Compound	Space group	Case	Theory	Result
ordered In0.5Al0.5P0.5As0.5(11-20) surface	R3m	6.1 Å film	PET-OMat-S (machine-learned potential)	surface formation energy 0.67 J/m2
ordered Ga0.5Al0.5As0.5Sb0.5(11-20) surface	P3m1	6.3 Å film	PBE	mean distance to the closest neighbouring atom 2.541 Å; geometric slab thickness excluding atomic radii 4.933 Å; smallest interatomic separation 2.433 Å